Compound; Space group; Case; Functional; Remark; Result
a shorted capacitor of tetragonal (P4mm) KNbO3 (001) between LaO-ended LaNiO3(001) electrodes; -; 17 cation planes thick, ending in NbO2, cubic perovskite LaNiO3 strained to fit the film, abrupt single-domain model; PBEsol with a finer k-mesh on r2SCAN+rVV10 geometries; "the same calculation in r2SCAN+rVV10 missed its lab check; sensitive to the k-mesh; carriers spilled into the film in r2SCAN+rVV10, so barriers and fields reflect a pinned band edge, not the interface; rough, as the potential in the film isn't linear; includes any change in the interface's bonding"; change in the electron barrier on polarization switching (pointing away from the electrode minus toward it) 0.12 eV
Ta; Im-3m; [1-10] step on the (110) surface, unreconstructed, one layer high, from the vicinal (9 9 -2) surface with terraces 14.8 Å wide, mean over the Ta atoms with 10 neighbours within 3.41 Å; DFT (PBEsol); -; "outward displacement from the bulk site (normal to the vicinal surface) -0.11 Å; mean change in its bond lengths from the bulk -1.2 %; centre of its occupied d states (relative to the Fermi level) -1.55 eV"
clean (110) surface of molybdenum; -; "surface Mo atom (bonded to 10 Mo, and to N of the adsorbate; 0.1 Å above the adsorbate-free surface's top heavy atom) beside intact adsorbed BuNH2, coverage 0.89 per nm²"; r2SCAN on r2SCAN+rVV10 geometries; -; "Bader charge of Mo (ground state) 0.20 e; Bader charge of Mo (with the core hole, counting its charge) -0.24 e"
β-Si3N4(0001) with 6.0 OH and 6.0 NH per nm²; -; "reaction EtOH → OEt* + H* (by O-H scission, opening one of the surface's Si-N bonds; EtOH = ethanol), 1.50 nm² cell, gas at 10 Pa"; transition-state theory on rev-vdW-DF2//r2SCAN+rVV10; "this method missed its lab check on sticking probabilities; the product can fall back, so it assumes a further step that takes 1 s; the slab has a lower form; with estimated vibrations"; "log10 of the net rate per site in s⁻¹, ignoring competing reactions (150 °C) -18.7; log10 of the net rate per site in s⁻¹, ignoring competing reactions (250 °C) -17.6; log10 of the net rate per site in s⁻¹, ignoring competing reactions (350 °C) -16.9; log10 of the net rate per site in s⁻¹, ignoring competing reactions (450 °C) -16.4"
the reaction HMe-amd* → Me-amd* + H* on Ni-terminated δ-Ni2Si(100) (axes b < a < c); -; HMe-amd: N,N'-dimethylacetamidine, Me-amd: N,N'-dimethylacetamidinate; harmonic transition-state theory on optB88-vdW//rev-vdW-DF2; the same calculation in rev-vdW-DF2 missed its lab check on barriers; "log10 of the forward rate constant in s⁻¹ (200 °C) 4.6; log10 of the forward rate constant in s⁻¹ (300 °C) 6.1; log10 of the forward rate constant in s⁻¹ (400 °C) 7.2; log10 of the backward rate constant in s⁻¹ (300 °C, per site at unit coverages) 5.5; log10 of the reaction probability per collision from the gas (300 °C) 0.0"
α-quartz SiO2; P3221; N on O's site, net spin 2 μB at charge +1 and 1 μB at charge 0; DD-r2SCAN; -; "mass-weighted displacement ΔQ between the charge states (+1/0) 2.23 amu^½ Å; largest displacement of an atom between the charge states (+1/0) 0.27 Å"
monoclinic HfO2; P21/c; Se on O's site, on the O site with 3 Hf neighbours at a mean 2.08 Å, net spin 0 μB at charge +4 and 1 μB at charge +3, in a metastable form at charge +4; HISS + one-dimensional multiphonon theory with HSE06 coupling; "it has rearranged away from the named sites; one charge is never the lowest (negative U); the host also self-traps holes; the repulsion is overstated; such values missed their lab check badly, and real capture can be far faster"; direct multiphonon capture cross-section at 300 K (hole capture at charge +3) 1.1e-21 cm²
TS2 for Si–N bond cleavage in SiF3–NHSiH3 (silicon nitride cluster model) by H2F3⁻ in water; -; "3 further explicit waters, etchant at 1 mol/L, associative path; at this point: H transfer"; B3LYP-D4/C-PCM; -; "Si-N distance (bond to the leaving group) 1.794 Å; magnitude of the imaginary frequency 904 cm-1"
a-InGaZnO4; -; O atom (bonded to 2 Ga and 1 Zn at 1.84 to 1.98 Å) (the lower in coupling of 2 such), defect-free, quenched sample 7; DFT (r2SCAN); "such values missed their lab check; a learned potential made the glass; the sign means little, as η is near 1"; "quadrupole coupling C_Q of ¹⁷O 5.05 MHz; field-gradient asymmetry η 0.96"
(0001)-oriented α-Al2O3 with a bare surface; -; band of the antisymmetric C-H stretch of CH3 bonded to N (one mode per cell) at the reacting site after the step SiMe3(NMe2) → SiMe3* + NMe2*, 1.4 nm² cell; DFT (PBEsol); "not checked against measurements; the product may have lower forms"; infrared intensity (per cell, field normal to the surface) 3.4 km/mol
the reaction Ru(OH)* + H* → Ru* + H2O* on Ru(10-15); -; -; r2SCAN+rVV10//rev-vdW-DF2; "the same calculation in rev-vdW-DF2 missed its lab check; the saddle is only one stage's, and another may be higher; DFT didn't follow the whole path"; activation barrier from the separately adsorbed reactants 1.58 eV
Ti(0001)-supported Al2 cluster; -; lowest form found, unreacted with the surface; r2SCAN+rVV10; "this method missed its lab check; the slab's magnetism may be an artefact"; "binding energy per atom against isolated adatoms (positive if bound) 0.17 eV; energy to detach one atom as an isolated adatom 0.34 eV; energy per atom relative to the bulk metal -0.09 eV; binding energy per atom against free atoms (positive if bound) 3.83 eV"
otherwise H-terminated Si(001)-(2×1) with nonrebonded SB steps; -; reaction GaCl3(g) → GaCl2* + Cl* (dissociative adsorption) at two neighbouring atoms of a step's edge (bare Si and bare Si), 4.73 nm² cell; r2SCAN+rVV10; the saddle covers only a later part of the step; "Ga-Si distance at the transition state (a bond that the reaction forms) 2.45 Å; Cl-Si distance at the transition state (a bond that the reaction forms) 2.14 Å; Ga-Cl distance at the transition state (a bond that the reaction breaks) 2.85 Å; lower bound on the transition state's imaginary frequency 27 cm-1"
a-In–Ga–Zn–O with cation ratio In:Ga:Zn = 1:3:2; -; Zn atom (bonded to 4 O at 1.93 to 2.03 Å), defect-free, quenched sample 5; LAK on r2SCAN geometries; "such values missed their lab check; a learned potential made the glass"; quadrupole coupling C_Q of ⁶⁷Zn 18.6 MHz
the reaction SiF2CH3* → SiFCH3* + F* on Ru/Si-terminated CsCl-type RuSi(110); -; -; r2SCAN+rVV10//rev-vdW-DF2; the same calculation in rev-vdW-DF2 missed its lab check; activation barrier from the adsorbed reactant 0.92 eV
Cu2O(100) model of the Cu native oxide, with 5.6 bridging OH sites per nm²; -; inhibitor layer of (dimethylamino)trimethylsilane (bound by SiMe3(NMe2) + H* → SiC3H9* + C2H7N), 1.43 nm² cell; rev-vdW-DF2//r2SCAN+rVV10; r2SCAN+rVV10 missed its lab check on layers' densities and losses; "reaction energy per added molecule (from 0 to 0.7 per nm²) -0.91 eV; reaction energy per added molecule (from 0.7 to 1.4 per nm²) -0.93 eV; reaction energy per added molecule (from 1.4 to 2.1 per nm²) -0.74 eV; reaction energy per added molecule (from 2.1 to 2.8 per nm²) -0.67 eV; reaction energy per added molecule (from 2.8 to 3.5 per nm²) 1.20 eV"